surface reaction H₂O* → OH* + H* over Ru(101̄5) at a chd coverage of 1.2 per nm², 1.69 nm² cell, chd: 1,3-cyclohexadiene; harmonic transition-state theory on optB88-vdW//rev-vdW-DF2 (remark: the same calculation in rev-vdW-DF2 missed its lab check on clean surfaces' barriers); log10 of the forward rate constant in s⁻¹ (200 °C) 7.9; log10 of the forward rate constant in s⁻¹ (300 °C) 8.7; log10 of the forward rate constant in s⁻¹ (400 °C) 9.3; log10 of the backward rate constant in s⁻¹ (300 °C, per site at unit coverages) 1.3
rupture of the Si–O linkage of Si(OSiH₃)₃-OSiH₃ (a molecular model of SiO₂) on attack by HF together with H₃PO₄ in water, 3 additional explicit water molecules, 1 M preassociated etchant, associative pathway; ωB97M-V/SMD//B3LYP-D4 (remark: this method missed its lab check); electronic energy of the reactant complex relative to the separated reactants -28.5 kJ/mol; electronic energy of the first transition state relative to the separated reactants (Si-F forms and H transfer) -13.8 kJ/mol; electronic energy of the first intermediate relative to the separated reactants (adduct) -19.3 kJ/mol; electronic energy of the second transition state relative to the separated reactants (H transfer) -19.2 kJ/mol; electronic energy of the second intermediate relative to the separated reactants (adduct) -31.1 kJ/mol; electronic energy of the third transition state relative to the separated reactants (Si-O breaks) -25.7 kJ/mol
NiAl (Pm3̄m, No. 221), Cu_Ni–O_Ni pair (with O off-center), CsCl-type, 108 sites, relaxed pair distance 2.06 Å, unrelaxed site spacing 2.86 Å, sharing 4 host nearest neighbours, 4 Al neighbours around O; r2SCAN meta-GGA (remark: not checked against measurements; may include binding to the vacancy beside O); binding energy (positive if they attract) 0.028 eV
β-Si3N4(0001) with 6.0 NH2 and 6.0 NH per nm², V atom (in Cl2OV; bonded to O and 2 Cl, and to N of the surface) of the adsorbed product of the step N-H* + VOCl3 → N-VOCl2* + HCl, coverage 0.67 per nm²; HSE06 ΔSCF on r2SCAN+rVV10 geometries (remark: its lab check passed, but had no case like this; its calibration, in a metal, may not carry over; the product may have lower forms; less sure, as electrons probably drifted into a level that the hole pulls down; less sure for a transition metal in a compound); core-level V 2p3/2 binding energy (from the vacuum level of the adsorbate-free surface, calibrated to one measured line) 520.39 eV
a single Pb adatom on Cu(111); GGA-PBEsol (remark: the same calculation in r2SCAN+rVV10 missed its lab check on barriers); hopping diffusion barrier in the easiest direction 0.041 eV
interstitial Cl in a stack of amorphous HfO2 between TiN(001) electrodes, 2.3 Å from the electrode's outer plane at interface 1, 8.6×10¹³ per cm²; r2SCAN meta-GGA (remark: one site in one model; the defect moves or rebonds away from this site; includes a wider rearrangement of the stack; only its sign was checked against measurements); shift of the electron barrier (positive if the effective work function rises) 0.07 eV
Na₂Si₂O₅ (amorphous), reaction Si-O + HF → Si-F + H-O of one molecule with one Si-O bond, single typical site: bond length 1.64 Å, Si under attack with 4 O neighbors, departing O with 2 Si neighbors and a bond angle of 130°; r2SCAN+rVV10 (remark: barely checked against measurements; a learned potential made the glass; other bonds change too; probably about 0.2 eV too low, to judge by coupled cluster on molecules; the search is unsure in glasses with a metal; the highest of 2 saddles); transition-state energy (relative to the free gas and the empty glass) 0.68 eV
MgO (Fm-3m), Li on Mg's site, charge 0, spin 1/2, about C4v symmetry, nucleus: Mg with 6 O at 2.06 to 2.14 Å, 2.14 Å from the atom with the most spin, mean of 4 alike; DD-PBE0 on HSE06 geometries (remark: HSE06, which gave the structure, may spread the hole too far; the isotropic part lacks core polarization); isotropic ²⁵Mg hyperfine coupling a 2.13 MHz; axial ²⁵Mg hyperfine coupling b (A∥ = a + 2b) -0.23 MHz